Calculated properties

Crystal	Space group	Functional	ΔH_mix relative to Ag2HgGeSe2Te2 (C2) and Ag2HgSiSe2Te2 (C2) [meV per atom]
Ag4Hg2SiGeSe4Te4	C2, monoclinic	DFT-PBEsol	0.783